G₀W₀@r²SCAN, before the exciton gives ScGaAl₂O₆ (Cm) a calculated band gap by G0W0, before the exciton of 6.72 eV.
G₀W₀@r²SCAN, before the exciton gives C₄H₂O₂N₄Se₉ (C2) a calculated band gap by G0W0, before the exciton of 2.84 eV.
G₀W₀@r²SCAN, before the exciton predicts that ordered Sr₀.₅Ca₀.₅SiF₆ (R3̄) has a calculated band gap by G0W0, before the exciton of 12.85 eV.
G₀W₀@r²SCAN, before the exciton gives CaNbO₂N (calcium niobium oxynitride) (Pmc2₁) a calculated band gap by G0W0, before the exciton of 2.97 eV.
G₀W₀@r²SCAN, before the exciton gives Ba₂PdO₃ (Immm) a calculated band gap by G0W0, before the exciton of 1.76 eV.
G₀W₀@r²SCAN, before the exciton predicts that SiO₂ (silicon dioxide) (I4̄2d) has a calculated band gap by G0W0, before the exciton of 9.80 eV.
G₀W₀@r²SCAN, before the exciton gives RbNbO₃ (rubidium niobate) (P4mm) a calculated band gap by G0W0, before the exciton of 3.43 eV.
G₀W₀@r²SCAN, before the exciton predicts that SnWO4 (Pnna) has a calculated band gap by G0W0, before the exciton of 2.71 eV.